Computed values

Q: What does MACE-MPA-0 (machine-learned potential) give for magnesium cadmium cobalt oxide (MgCdCo₂O₄) in Pm?
A: The lowest ω_opt(Γ) (< 0 if imaginary) is 65.01 cm-1.

Task: estimate the MACE-MPA-0 (machine-learned potential) result for lithium tin nitride (Li₂SnN₂) in P-3m1.
Answer: lowest ω_opt(Γ) (< 0 if imaginary) 212.2 cm-1

Task: estimate the DFT (PBEsol) result for α-PbO2-type TiO₂ (uniaxially strained by +1% along [001]).
Answer: lowest ω_opt(Γ) (< 0 if imaginary) 141.9 cm-1

Q: What does PET-MAD-S 1.6 (machine-learned potential) give for Br1 P2 S4 Sc1 in P4/mmm?
A: The lowest ω_opt(Γ) (< 0 if imaginary) is -195.0 cm-1.

Q: What does DFT (PBEsol) give for 2H-Si?
A: The lowest ω_opt(Γ) (< 0 if imaginary) is 94.01 cm-1.

Task: estimate the PET-OMat-S (machine-learned potential) result for the La-Pd-Cu compound LaPdCu₄ in R3m.
Answer: lowest ω_opt(Γ) (< 0 if imaginary) 78.57 cm-1

Task: estimate the SevenNet-0 (machine-learned potential) result for C1 Hf2 O5 Zr4 in P3m1.
Answer: lowest ω_opt(Γ) (< 0 if imaginary) -29.28 cm-1

Q: What does PET-OMat-S (machine-learned potential) give for CuPt-ordered InGaSb₂?
A: The lowest ω_opt(Γ) (< 0 if imaginary) is 31.13 cm-1.

In the lab, Ba0.5Sr0.5TiO3 (alloy, Pm-3m) shows an electronic permittivity of 5.48 (298 K, square of refractive index, film deposited at 50% OMR, refractive index squared). In the lab, Ba0.5Sr0.5TiO3 (alloy, cubic perovskite, Pm-3m) shows a refractive index of 2.19 (at 850 nm, 298 K, average over 800-900 nm, polycrystalline PLD film on quartz, transmittance).
Task: estimate the DFT (PBEsol) result for barium strontium titanium oxide (BaSrTi₂O₆) in P4mm ((001)-plane biaxial strain: +3%, cell clamped out of plane).
Answer: lowest ω_opt(Γ) (< 0 if imaginary) -240.5 cm-1, mean clamped-ion dielectric constant 6.316, long-wavelength refractive index n∞ averaged over polarisation directions 2.513 and refractive index difference ne − no -0.079

Task: estimate the PET-OMAD-S (machine-learned potential) result for titanium nitride (TiN) ((110) in-plane biaxial strain of +1%).
Answer: lowest ω_opt(Γ) (< 0 if imaginary) 508.0 cm-1

Q: What does SevenNet-0 (machine-learned potential) give for Ba2TeO5 in C2/c?
A: The lowest ω_opt(Γ) (< 0 if imaginary) is 35.62 cm-1.

Q: What does r²SCAN+D3(BJ) give for Mo1 S2 Se2 W1 in P-6m2 ((0001) in-plane biaxial strain of -0.5%)?
A: The lowest ω_opt(Γ) (< 0 if imaginary) is 28.38 cm-1.

Q: What does GFN1-xTB (tight binding) give for Ge1 Si4 Sn3 in Cm?
A: The lowest ω_opt(Γ) (< 0 if imaginary) is -35.42 cm-1.

Task: estimate the PET-OMat-S (machine-learned potential) result for CrTi6C4Al in P-6m2.
Answer: lowest ω_opt(Γ) (< 0 if imaginary) 63.35 cm-1

When GaN (P63mc) is measured, the electronic permittivity is 5.35 and the refractive index is 2.32 (at 1550 nm).
Q: What does DFT (PBEsol) give for gallium nitride (GaN)?
A: The lowest ω_opt(Γ) (< 0 if imaginary) is 136.1 cm-1, the mean clamped-ion dielectric constant is 5.859 and the long-wavelength refractive index n∞ averaged over polarisation directions is 2.421.

Q: What does MACE-MPA-0 (machine-learned potential) give for Pt4Au3Ag2Sn3 in P-3m1?
A: The lowest ω_opt(Γ) (< 0 if imaginary) is 13.13 cm-1.